DFT results

In2Te5 (C2/m), sheet, 1 layer by LDA => E_vac − E_VBM 5.17 eV
TaCoNiAl (F-43m) by SevenNet-l3i5 (machine-learned potential) => lowest ω_opt(Γ) (< 0 if imaginary) -61.34 cm⁻¹
Mg₂CdZn₂S₅ (I-4m2), antimony-on-sulfur substitution (Sb_S) (next to 2 Cd and 2 Mg), 1 of 25 replaced by PBEsol => total spin magnetic moment of the cell 1 Bohr magnetons, largest atomic spin magnetic moment 0.280 Bohr magnetons
CoCuAl₁₂ (Cmmm) by PET-OMat-S (machine-learned potential) => bulk modulus B 88 GPa
Y4Ga2O (I4/mmm), neutral Ga vacancy, 35-atom cell by r²SCAN => near-Fermi-level density of states (DOS, window half-width ≈ 0.4 eV) 0.488 states/eV per atom
SrRuPF (P4/nmm), (100) slab, d_slab = 4.0 Å by vdW-DF3-opt1 (remark: doubtful: it includes the strain energy of another functional's geometry) => surface formation energy 1.35 J m⁻²
Hf2Zr2NbN5 (I4mm) by PBEsol => bulk modulus B 284 GPa
Ba2SnTiO6 (Fm-3m), P substituting for O, 16.7% P by TASK => calculated widest band gap in the vicinity of the Fermi level 0.477 eV, calculated ε(lowest unoccupied) − ε(highest occupied) 0.000 eV
Li2PtBr6 (P-31m), sheet, 3 layers by LDA => calculated band gap 1.74 eV
KGdTe4 (P4/nbm), (100) surface, 13.5 Å film by HSE06 => CBM depth below vacuum 3.58 eV
K5CoSeO2 (P4/mmm), neutral Co vacancy, 36-atom cell by PBEsol => total spin magnetic moment of the cell 7 Bohr magnetons, largest atomic spin magnetic moment 1.793 Bohr magnetons
HfIn₂ (Cmmm), (010) slab, d_slab = 20.2 Å by AM05 => calculated band gap 0.00 eV